First-principles data

Compound & System & Theory & Remark & Result \\
\hline
clean RuAl(110) surface & surface Ru atom (bonded to 6 Al and 4 Ru, and to O of the adsorbate; 0.1 Å above the adsorbate-free surface's top heavy atom) beside intact adsorbed H2O, surface coverage 1.00 nm⁻² & r2SCAN on r2SCAN+rVV10 geometries & - & Bader charge of Ru (ground state) -1.56 e; Bader charge of Ru (with the core hole, counting its charge) -1.40 e \\
adsorbate-free Ru(0001) & surface Ru atom (bonded to H and 9 Ru, and to Si of the adsorbate; 0.1 Å above the adsorbate-free surface's top heavy atom; one of 2 alike) beside reacted SiH2(NMe2)2 (split into C4H13N2Si (on Ru) and H (on Ru)), surface coverage 0.99 nm⁻² & r2SCAN on r2SCAN+rVV10 geometries & other products may be lower & Bader charge of Ru (ground state) -0.27 e; Bader charge of Ru (with the core hole, counting its charge) -0.53 e; range of the initial-state Ru 3d5/2 shifts over the like atoms (highest less lowest) 0.10 eV \\